## CoFeP(20-21) slab in P-62m
r²SCAN results
surface energy: 1.84 J/m2

## YMoO3 in Pnma, (001) surface
r2SCAN+U results
surface energy: 1.70 J/m2